Calculated properties

| Crystal | System | Theory | Remark | Isotropic ⁶⁹Ga hyperfine coupling a [MHz] | Axial ⁶⁹Ga hyperfine coupling b (A∥ = a + 2b) [MHz] |
|---|---|---|---|---|---|
| wurtzite gallium nitride | manganese-on-gallium substitution adjacent to an interstitial lithium atom, charge +1, spin 2, about C1 symmetry, nucleus: Ga with 4 N at 1.93 to 1.99 Å, 3.06 Å from the atom with the most spin | r2SCAN on HSE06 geometries | the isotropic part lacks core polarization; in a test radical the isotropic part was over 25% off the all-electron value | 18.0 | 1.09 |